According to LAK with a full core hole on r2SCAN geometries, a hydroxyl's O at interstitial H (charge +1) in InGaZnO₄ in the amorphous state (remark: such values missed their lab check; a learned potential made the glass; some sites aren't minima in HSE06; some sites include a lasting rearrangement of the glass) has a shift of the onset of the O K-edge absorption (relative to the same atom without the defect, highest of 66 sites) of 2.87 eV, a scatter (1σ) of the shift of the onset of the O K-edge absorption (over 66 sites) of 0.36 eV, a shift of the onset of the O K-edge absorption (relative to the same atom without the defect, mean over the 4 sites where it's bonded to 2 In) of 1.50 eV and a shift of the onset of the O K-edge absorption (relative to the same atom without the defect, mean over the 7 sites where it's bonded to 2 In and 1 Ga) of 2.06 eV.